## LaNiSb in F$\bar{4}$3m, #216, (100)-oriented surface, spin polarization neglected
r2SCAN meta-GGA results
remark: may be polar
surface energy γ: 0.9 J/m2

## LiHgAs in Pnma, #62
r2SCAN+rVV10 results
ΔE$_{f}$: -0.3 eV per atom

## BaRh$_{2}$Si$_{2}$ in I4/mmm, #139, compare: structure
RPBE results
volume calculated with the RPBE functional: 21.34 Å^3/atom
RPBE enthalpy of formation ΔH$_{f}$ at 0 K: -0.838 eV per atom

## Lu2Cu2O5 in Pna21
r2SCAN+U results
net magnetic moment μ: 0.0 μB per atom

## Ni4Si7C in P-43m
r2SCAN meta-GGA results
computed electronic band gap: 0.0 eV

## Ca$_{5}$Nb$_{3}$O$_{12}$ in P2$_{1}$/c, #14
r2SCAN meta-GGA results
ΔE$_{f}$: -3.2 eV per atom

## HfMnZn$_{2}$ in I4/mmm, #139
r2SCAN meta-GGA results
volume per atom: 16 Å^3/atom

## K$_{3}$SbSe$_{4}$ in R3c, #161
r2SCAN+rVV10 results
computed minimum vertical gap between the valence and conduction bands: 1.76 eV

## V$_{2}$PdZn in P4/mmm, #123, double counting: fixed, bands: pbesol, kelvin: 600
PBEsol+DMFT at 600 K with a fixed double counting, paramagnetic results
energy gap from paramagnetic DMFT: 0.0 eV
ratio of the DMFT effective mass to the band mass: 1.42
DMFT Sommerfeld coefficient per mole of formula units: 13.0 mJ/(mol K²)
maximum persistent local moment μ$_{loc}$ (one Cartesian component, paramagnetic DMFT): 0.48 μB
largest single-axis instantaneous local moment from dynamical mean-field theory: 2.01 μB

## LaMnCoSi$_{2}$ in P4/nmm, #129
r2SCAN meta-GGA results
volume per atom: 17 Å^3/atom

## BeCN$_{2}$ in I$\bar{4}$2d, #122
DD-RSH-CAM results
computed smallest vertical gap relative to the band gap E$_{g}$, both from DD-RSH-CAM: 0.06 eV

## CrTeI in F$\bar{4}$3m, #216
r2SCAN+rVV10 results
volume per atom: 30 Å^3/atom